First-principles data

At the r2SCAN level, CoCaKH$_{6}$ in F$\bar{4}$3m, #216 shows a computed minimum direct band gap of 2.42 eV.
At the r2SCAN level, NaTh2ScBi4 in R-3m shows a computed band-gap energy of 0.06 eV.
At the r2SCAN+rVV10 with independent particles and HSE06's gap, at long wavelengths level, TaK$_{3}$Se$_{4}$ in I$\bar{4}$3m, #217 shows a zero-frequency birefringence at the independent-particle level of 0.000 and a long-wavelength refractive index (IPA) of 2.16.
At the HSE06 level, NaAgF4 in I4/mcm shows a static dielectric constant κ of 5.5.
At the PBEsol level, Be$_{2}$Pd$_{2}$Sr in I4/mmm, #139 shows a ΔE$_{f}$ of -0.37 eV/atom.
At the r2SCAN+rVV10 level, SnB$_{2}$O$_{3}$F$_{2}$ in P3, #143 shows a ΔE$_{f}$ of -2.48 eV/atom.
At the r2SCAN level, Sn$_{5}$Li$_{13}$ in P$\bar{3}$m1, #164 shows a spectral bandwidth of optical hyperbolicity of 0.00 eV, a C* (CIE L*C*h) of 8, a CIE 1976 lightness (L*) of 64, an a* value of 5, a color coordinate b* of -7 and a minimum principal-axis plasma energy ħω_p,min of 2.85 eV.
At the r2SCAN level, RbAgTa2O6 in Fm-3m shows a ΔE$_{f}$ of -2.52 eV/atom.
According to r2SCAN, Tl$_{2}$Ge$_{4}$O$_{9}$ in P6$_{3}$/m, #176 has an electron band mass of 0.70 m_e.
According to r2SCAN, In$_{2}$AuNa in Cmcm, #63 has a crystallographic density D$_{x}$ of 8.07 g/cm³, a decomposition energy ΔE$_{d}$ (compound minus competing phases) of -45 meV atom⁻¹, an E$_{coh}$ per atom of 2.71 eV/atom and a total DOS at the Fermi energy of 0.31 per eV per atom.
According to r2SCAN, BaLiCl$_{3}$ in Imma, #74 has a volume of 23.9 Å³/atom.
According to HSE06, TiMgF$_{6}$ in Fm$\bar{3}$m, #225 has a computed band-gap energy of 6.86 eV.
At the r2SCAN+rVV10 level, Cs$_{6}$OSe$_{2}$ in Fm$\bar{3}$m, #225 shows a net spin moment of 0.00 μB/atom.
At the r2SCAN level, PbPo(BO3)2 in R-3 shows a computed band-gap energy of 3.07 eV.
At the r2SCAN+rVV10 level, HfBa$_{2}$S$_{4}$ in I4/mmm, #139 shows a crystallographic density D$_{x}$ of 5.06 g/cm³, a decomposition energy ΔE$_{d}$ (compound minus competing phases) of 1 meV atom⁻¹ and an E$_{coh}$ per atom of 5.61 eV/atom.
According to r2SCAN, Be$_{2}$IrB$_{2}$ in I4/mmm, #139 (NM calculation) has a crystallographic density D$_{x}$ of 9.17 g/cm³, an E$_{coh}$ per atom of 5.29 eV/atom and a total DOS at the Fermi energy of 0.244 per eV per atom.
According to DD-r2SCANH with spin-orbit coupling, Ag$_{2}$CsPS$_{4}$ in C2/c, #15 has a computed band-gap energy of 3.30 eV.
According to r2SCAN+D4, beta-HgO$_{2}$ has a computed minimum direct band gap of 1.10 eV.
At the r2SCAN level, CdNaKO$_{2}$ in C2/c, #15 shows a volume of 17.1 Å³/atom.
According to r2SCAN, from the optical spectrum, CuCaSi in P6$_{3}$/mmc, #194 has a ħω_p (Drude) of 5.17 eV.
At the PBEsol level, Pt$_{3}$Na$_{2}$Se in R$\bar{3}$m, #166 shows a volume of 17.7 Å³/atom.
According to r2SCAN+rVV10, GaAsBr in P$\bar{3}$m1, #164 has a volume of 27.2 Å³/atom.
According to r2SCAN, AlZrSc in P6$_{3}$/mmc, #194 has a maximum on-site magnetic moment of 0.54 Bohr magnetons, a magnetisation μ$_{0M}$ of 0.30 T, a Fermi-level spin polarization magnitude of 13 % and an energetic preference for ferromagnetism over the lowest-lying alternative ordering of 18.6 meV per magnetic atom.
According to PBEsol, quasi-harmonic to first order, Ni3Si7P10 in C2 has a DFT-PBEsol average linear TEC in the range 300–1000 K of 4.6 ×10⁻⁶ K⁻¹, an average linear thermal expansion coefficient at 300 K (PBEsol) of 3.3 ×10⁻⁶ K⁻¹, a Grüneisen γ (PBEsol, 300 K) of 0.55 and an isochoric thermal pressure coefficient at 300 K calculated with the PBEsol functional of 1.09 MPa/K.
According to r2SCAN, Ba3Ir4 in R-3m has a volume of 31.9 Å³/atom.
According to r2SCAN with independent particles and HSE06's gap, GeS$_{2}$ in Pbam, #55 (gap: HSE06, wavelength: 589, thickness: 500) has a polarization-dependent absorption edge shift of 0.81 eV, an optical absorption coefficient α at 589 nm of 0.00 per μm, a maximum theoretical power conversion efficiency (PCE) of a solar absorber layer 500 nm thick of 6.7 % and an ion-clamped dielectric constant within the independent-particle approximation (IPA) of 5.27.
According to r2SCAN, Rh$_{2}$NbB$_{2}$ in P3$_{1}$, #144 has a ΔE$_{f}$ of -0.61 eV/atom.
According to r2SCAN+rVV10, CdLiKO$_{2}$ in P2$_{1}$/c, #14 has a net spin moment of 0.00 μB/atom.
At the r2SCAN, for the best-conducting or the mean polarisation level, Zn$_{2}$MgY$_{2}$ in I4/mmm, #139 shows an energy of the lowest-lying plasmon mode for the most conducting or the mean polarization of 12.07 eV.
According to DD-r2SCANH, TiMgLi$_{2}$O$_{4}$ in C2, #5 has a smallest vertical gap relative to the band gap E$_{g}$, both from DD-r2SCANH of 0.13 eV.
At the r2SCAN level, ZrV2H4 in I41/a shows a volume of 8.3 Å³/atom.
According to r2SCAN+rVV10, AlCuRe in P4/nmm, #129 has a current spin polarisation (positive for majority spin) of 0.0 %, a v$_{F}$ (rms) of 5.54 10⁵ m/s, a smallest principal plasma frequency of 1.58 eV, a bulk resistivity times mean free path, ρ$_{0λ}$ of 15.9 10⁻¹⁶ Ω m², a resistivity times electron mean free path along the axis where the product is smallest of 11.2 10⁻¹⁶ Ω m² and a ρλ along the worst axis of 96.1 10⁻¹⁶ Ω m².